- glassy InGaZnO4, O atom (bonded to 2 In, 1 Ga and 1 Zn; 2.61 Å from the defect) at an O vacancy holding two H (charge 0; as two H on metals; the missing O was bonded to 2 Ga and 1 Zn; nearest metals Ga at 1.9 Å, Zn at 2.1 Å, Ga at 2.5 Å, Ga at 3.1 Å and Zn at 3.4 Å): DFT-r2SCAN (remark: not checked against measurements; a learned potential made the glass; with the core hole its sign may differ) O 1s binding energy shift without final-state effects, relative to the O average in the defect-free film -0.11 eV, O 1s BE shift (initial state only, same atom, defective minus pristine) -0.15 eV
- amorphous In-Ga-Zn-O (In:Ga:Zn = 10:1:1), In atom (bonded to 4 O; to 5 O without the defect; 2.71 Å from the defect) at an O vacancy (charge +2; the missing O was bonded to 3 In and 1 Zn; nearest metals Zn at 2.3 Å, In at 2.3 Å, In at 2.4 Å, In at 2.7 Å and Zn at 3.1 Å): LAK on r2SCAN geometries (remark: such values missed their lab check, which had only other elements; a learned potential made the glass) ¹¹⁵In nuclear quadrupole coupling constant (C_Q) 262 MHz
- zircon-type ZrSiO4, phosphorus at the silicon position, charge +1: DFT-r2SCAN (remark: such values missed their lab check; the frozen core may make Si's shifts 10 to 20% too large) Si 2p binding energy shift relative to defect-free bulk in the initial-state approximation (single atom 3.6 Å from the defect centre) 0.25 eV
- silicon carbide (SiC) (P63mc), recoil event initiated on the carbon sublattice, 4H polytype, on one of the polytype's inequivalent sites, bonded to 4 Si, 192-atom cell at 0 K, kicked along [0.59 -1 0.41 -0.04], 34° from pointing at a bonded neighbour, on a line that passes 0.4 Å from the C atom 3.0 Å ahead, one trajectory after a recoil of 29.7 eV: r2SCAN molecular dynamics time at which the potential energy reaches its maximum 42.4 fs, PKA displacement at the potential energy maximum 4.04 Å, d_min(C–C) reached in the cell 1.25 Å, shortest C-Si interatomic distance in the supercell during the trajectory 1.31 Å, d_min(Si–Si) reached in the cell 2.12 Å